Crystal; Space group; Case; Theory; Result
Ca2IrSi3; P6/mmm; -; DFT (r2SCAN); "mass density 4.79 g/cm3; decomposition energy ΔEd (compound minus competing phases) 74 meV/atom; cohesion energy 4.89 eV per atom; DOS at EF 0.43 per eV per atom"
orthorhombic Ca3GeSSe3; No. 31; -; r2SCAN+rVV10; theoretical bandgap energy 1.15 eV
pyrochlore-type In2O7Si2; -; -; DFT (r2SCAN); ΔEf -2.40 eV per atom
triclinic VO2F·H2O; No. 1; -; r2SCAN+rVV10; "mass density 2.84 g/cm3; decomposition energy ΔEd (compound minus competing phases) 13 meV/atom; cohesion energy 4.70 eV per atom"
tetragonal AlBiO6Sn; No. 102; (110) face; band alignment in G0W0 (on r2SCAN's bands); "G₀W₀ ionization energy (IE) of the lowest-energy facet 9.14 eV; E_vac − E_CBM (G_0W_0) 6.77 eV"
tetragonal B2LaRh2; No. 139; (105) face; DFT-PBEsol; surface energy γ 1.81 J/m²
rhombohedral Ca2Li2MgSn2Te6; No. 166; -; a fit to the RPA's screening (on r2SCAN's bands); inverse screening radius 1.14 Å⁻¹
CaMnO3; Pnma; (120) surface; DFT (r2SCAN); surface energy γ 1.52 J/m²
triclinic Li4MoO5; No. 2; -; DFT (r2SCAN); ΔEf -2.30 eV per atom
Ti6InGa; Pm-3; (201) surface; DFT-PBEsol; surface energy γ 2.04 J/m²
hexagonal N2TiV2Zn; No. 194; -; DFT (r2SCAN); "maximum atomic magnetic moment μ_max 0.96 μB; saturation magnetization 0.00 T; absolute DOS spin polarization at EF 0.00 %; E(lowest non-FM order) − E(FM) -41.8 meV per magnetic atom"
TaNb2Bi; P4/nmm; (001) surface; DFT (r2SCAN); r2SCAN-calculated energy of nondissociative adsorption of H2O -0.11 eV
tetragonal Ba2O4Sr; No. 129; -; DFT (r2SCAN); theoretical minimum direct band gap 2.74 eV
trigonal Ga2Se4Ti; No. 156; -; hybrid DFT (HSE06); ΔEf -0.93 eV per atom
orthorhombic BaLaPdPt; No. 59; -; r2SCAN+rVV10; total magnetic moment per atom 0.00 Bohr magnetons per atom
Sr4Co3TeO12; R-3; -; r2SCAN+U; "mass density 5.96 g/cm3; decomposition energy ΔEd (compound minus competing phases) 69 meV/atom"